rhombohedral Na3PO4 in No. 161 by r²SCAN -> formation energy -2.34 eV per atom [measured: Na3PO4 (P-421c): formation enthalpy -1917.4 kJ/mol (298 K)]
PdRhTe2 in P-3m1 by BEEF-vdW -> formation energy -0.32 eV per atom
Ac2PbTe in R-3m by r²SCAN -> formation energy -1.35 eV per atom
cubic AlNi in No. 198 by r²SCAN -> formation energy -0.64 eV per atom [measured: AlNi (Pm-3m): formation enthalpy -118.5 kJ/mol (298 K)]
BaLuInTe4 in Pmc21 by r²SCAN+rVV10 -> formation energy -1.30 eV per atom
α-AuSe by r²SCAN+rVV10 -> formation energy -0.09 eV per atom [measured: AuSe (β, C2/m): formation enthalpy -3.9 kJ/mol (298 K)]
h-BN in No. 194 by r²SCAN+D4 -> formation energy -1.40 eV per atom [measured: formation enthalpy -254.4 kJ/mol (hexagonal, 298 K)]
monoclinic Hf11CaRb2N16 in No. 12 by r²SCAN -> formation energy -1.72 eV per atom
AlB2-type ZrB2 in No. 191 by GGA-PBE -> formation energy -1.02 eV per atom [measured: formation enthalpy -322.6 kJ/mol (C32, 298 K)]
cubic RuLa in No. 221 by r²SCAN -> formation energy -0.04 eV per atom
hexagonal Th4LiSb2Te3 in No. 194 by r²SCAN+rVV10 -> formation energy -1.19 eV per atom
tetragonal CdMgSiSe4 in No. 82 by r²SCAN+rVV10 -> formation energy -0.82 eV per atom
Zr3Al in Pm-3m by r²SCAN -> formation energy -0.31 eV per atom
TlSe-type InTlS2 in No. 140 by r²SCAN+rVV10 -> formation energy -0.68 eV per atom
triclinic Dy3Na7Cl16 in No. 2 by r²SCAN+rVV10 -> formation energy -2.39 eV per atom
defect chalcopyrite Ga2HgS4 in No. 82 by r²SCAN -> formation energy -0.68 eV per atom